Compound	Case	Method	Remark	Average length of the stretching bonds [Å]
SiO2 (amorphous, surface OH: 4.1 nm⁻²)	band of the O-H stretch of hydrogen-bonded OH bonded to Si (the lower in wavenumber of 2 such; one mode per cell) at the reacting site after the step O-H* + O-Hf(OH)3* → (O)2Hf(OH)2* + H2O (earlier: HfCl4 binds at O-H and loses Cl as HCl, then H2O replaces the grafted group's Cl with OH, releasing HCl (three times)), computational cell 1.5 nm² in area	rev-vdW-DF2	one small patch, and a learned potential made the glass; the product may have lower forms	0.999